DFT results

With PET-MAD-S 1.6 (machine-learned potential), we obtain for Hf substituting for Ta (site 2 of 3) in Ta6NbN7 [Pm] (1 in 12) a substitution energy of -1.00 eV. Calculations on a substitutional tin impurity at the vanadium site (Sn$_{\mathrm{V}}$) (12-fold site) in tetragonal V$_{3}$B$_{2}$ [P4/mbm] (1/18 substitution) with r2SCAN meta-GGA yield a substitution energy of 2.71 eV. With r2SCAN meta-GGA, we obtain for Ca substituting for Mg in MgAs2 [I4122] (1 in 8) a substitution energy of -0.80 eV. With HSE06 hybrid DFT, we obtain for Ni substituting for Pd (site 3 of 3) in Pd5Zn6 [C2/m] (1 in 15) a substitution energy of 1.10 eV. With r2SCAN meta-GGA, we obtain for a substitutional tin impurity at the aluminum site (SnAl) (11-fold site) in epsilon-Fe$_{5}$Al$_{8}$ (1/16 substitution) a substitution energy of 1.56 eV. Calculations on a substitutional ruthenium impurity at the tin site (RuSn) in cubic barium metastannate (1/8 substitution) with vdW-DF-cx (remark: doubtful: it includes the strain energy of another functional's geometry) yield a substitution energy of 2.90 eV. With DFT (PBEsol), we obtain for Pt substituting for Fe in spinel MnFe2O4 [Fd-3m] (1 in 8) (remark: doubtful) a substitution energy of 3.52 eV. With r²SCAN+D3(BJ)-ATM, we obtain for a substitutional phosphorus impurity at the nitrogen site (PN) in hexagonal Zr$_{2}$N$_{2}$Se [P6$_{3}$/mmc] (1/16 substitution) a substitution energy of 4.07 eV. Calculations on a substitutional cobalt impurity at the iridium site (CoIr) in cubic Y$_{4}$IrIn [F-43m] (1/4 substitution) with r2SCAN meta-GGA yield a substitution energy of 2.24 eV. With DFT-LDA, we obtain for a substitutional sodium impurity at the hafnium site (NaHf) in hexagonal hafnium diboride (1/8 substitution) (remark: doubtful: it includes the strain energy of another functional's geometry) a substitution energy of 4.85 eV. Calculations on Si substituting for C in Zr3CN2 [P-6m2] (1 in 6) with r2SCAN meta-GGA yield a substitution energy of 3.22 eV. Calculations on a substitutional silicon impurity at the phosphorus site (SiP) (site 1 of 6) in monoclinic InAlP$_{2}$ [Pm] (1/12 substitution) with WC (remark: doubtful: it includes the strain energy of another functional's geometry) yield a substitution energy of 1.87 eV. Calculations on Ni substituting for Pb in galena (PbS) [Fm-3m] (1 in 16) with r²SCAN+rVV10 yield a substitution energy of 1.63 eV. Calculations on Mo substituting for Ga in chalcopyrite AgGaSe2 [I-42d] (1 in 10) with r2SCAN meta-GGA yield a substitution energy of 2.33 eV. With r2SCAN meta-GGA, we obtain for a substitutional gallium impurity at the tin site (Ga$_{\mathrm{Sn}}$) (6-fold site) in hexagonal YV$_{6}$Sn$_{6}$ [P6/mmm] (1/18 substitution) a substitution energy of -0.14 eV. Calculations on W substituting for Nb in NbIr3 [Pm-3m] (1 in 8) with OFR2 yield a substitution energy of 1.29 eV.